{"compound": "SiO2(101) (α-cristobalite, 4.9 single silanols/nm²)", "system": "band of the Si-O stretch of OH bonded to Si (2 modes per cell) at the reacting site after the step O-HfBr3* + NH3 → O-HfBr2(NH2)* + HBr (earlier: HfBr4 binds at O-H and loses Br as HBr), supercell cross-section 1.6 nm²", "method": "DFT-PBEsol", "remark": "such values missed their lab check in r2SCAN+rVV10; another conformer than in r2SCAN+rVV10; the product may have lower forms", "harmonic wavenumber (intensity-weighted mean) [cm-1]": 961}
{"compound": "(2×1)-reconstructed Si(100) surface with each dimer atom capped by a single H", "system": "band of the C-C stretch of CH3 bonded to C (mixed with the rock of CH3 bonded to C; skeletal bend at C bonded to three C and N; the highest in wavenumber of 3 such; 4 modes per cell) at the reacting site after the step Si-H* + Mo(NtBu)2(NMe2)2 → Si-Mo(NtBu)2(NMe2)* + HNMe2, supercell cross-section 1.2 nm²", "method": "DFT-PBEsol", "remark": "the product may have lower forms", "harmonic wavenumber (intensity-weighted mean) [cm-1]": 1195}
{"compound": "bare Ru(0001)", "system": "gain peak (mostly the antisymmetric C-H stretch of CH3 bonded to N; the lower in wavenumber of 2 such) in the infrared difference spectrum (after less before, reacting groups only, field normal to the surface, 20 cm-1 line width) of the step Ti(NMe2)4 → Ti(NMe2)3* + NMe2*, 1.0 nm² cell", "method": "r2SCAN+rVV10", "remark": "such values missed their lab check in r2SCAN+rVV10; the product may have lower forms", "harmonic wavenumber [cm-1]": 2964}
{"compound": "4H-SiC", "system": "Mg–S defect pair (MgSi–SC), 4H polytype, charge 0, C3v symmetry, local vibrational mode: the 3rd highest of 3, mostly of atoms other than the defect's Mg, in a phonon gap", "method": "RPBE at r2SCAN's lattice", "remark": "its lab check passed, but had no case like this", "harmonic wavenumber [cm-1]": 686}
{"compound": "a-InGaZnO4 (6.9 OH/nm²)", "system": "band of the bend of OH bonded to Ga and In (the higher in wavenumber of 2 such; one mode per cell) at the reacting site after the step O-MoO2Cl* + H2O → O-MoO2(OH)* + HCl (earlier: MoO2Cl2 binds at O-H and loses Cl as HCl), supercell cross-section 1.2 nm²", "method": "DFT-PBEsol", "remark": "such values missed their lab check in r2SCAN+rVV10; one small patch, and a learned potential made the glass; the product may have lower forms", "harmonic wavenumber [cm-1]": 1055}
{"compound": "HfO2", "space_group": "Pca21", "system": "Si on Hf's site next to a vacancy of Hf, charge -4, C1 symmetry, local vibrational mode: the 3rd highest of 3, mostly of atoms other than the defect's Si", "method": "RPBE at r2SCAN's lattice", "remark": "its lab check passed, but had no case like this; may lie within the host's longitudinal optical band", "harmonic wavenumber [cm-1]": 804}
{"compound": "β-phase Si3N4 (0001) surface with areal densities of 6.0 NH2/nm² and 6.0 NH/nm²", "system": "band of the Si-N stretch of NH2 bonded to Mo and Si (one mode per cell) at the reacting site after the step Mo(CO)6 → Mo(CO)5* + CO, supercell cross-section 1.5 nm²", "method": "rev-vdW-DF2", "remark": "such values missed their lab check in r2SCAN+rVV10; the product may have lower forms", "harmonic wavenumber [cm-1]": 758}
{"compound": "hydroxylated α-Al2O3(0001), with 15.3 bridging OH per nm²", "system": "band of the Al-O stretch of OH bonded to two Al and Hf (the higher in wavenumber of 2 such; one mode per cell) at the reacting site after the step O-H* + O-HfCl3* → (O)2HfCl2* + HCl (earlier: HfCl4 binds at O-H and loses Cl as HCl), 1.4 nm² cell", "method": "DFT-PBEsol", "remark": "such values missed their lab check in r2SCAN+rVV10; the product may have lower forms; less sure, as it couples to atoms that were held", "harmonic wavenumber [cm-1]": 676}
{"compound": "uncovered (110) face of molybdenum", "system": "band of the wag of CH2 bonded to three Mo (one mode per cell) at the reacting site after the step Me* → CH2* + H* (earlier: Me is adsorbed alone), supercell cross-section 1.1 nm²", "method": "r2SCAN+rVV10", "remark": "such values missed their lab check in r2SCAN+rVV10; the product may have lower forms", "harmonic wavenumber [cm-1]": 669, "harmonic wavenumber with D in place of H [cm-1]": 536}
{"compound": "wurtzite GaN", "space_group": "P63mc", "system": "interstitial Li, charge +1, C3v symmetry, local vibrational mode: the 2nd highest of 2, in a phonon gap", "method": "DFT (r2SCAN)", "remark": "its lab check passed, but had no case like this", "harmonic wavenumber [cm-1]": 490, "harmonic wavenumber (⁶Li in place of ⁷Li at the defect's Li) [cm-1]": 520}
{"compound": "C-type Y2O3", "system": "H–O defect pair (H_{i}–O_{i}), charge -1, C1 symmetry, local vibrational mode: the highest of 5, mainly a stretch of O-H", "method": "DFT (r2SCAN)", "remark": "rough, as the stretch pulls hard on its neighbours", "harmonic wavenumber [cm-1]": 2781, "harmonic wavenumber (D in place of the defect's H) [cm-1]": 2042, "harmonic wavenumber (¹⁸O in place of ¹⁶O at the defect's O) [cm-1]": 2769}